First-principles data

- BaAu4As12 (Im-3): a learned potential, quasi-harmonic to first order, on a structure that the potential relaxed and DFT didn't thermal expansion coefficient along the c axis at 300 K from a machine-learned potential 8.5 ppm/K